Computed values

InLuCs₂I₆ (P4/mmm, No. 123)
functional: DFT (PBEsol)
volume: 46.6 Å³/atom

ordered MgS₀.₅Te₀.₅ (Pmc2₁, No. 26)
functional: vdW-DF-C09
volume: 28.0 Å³/atom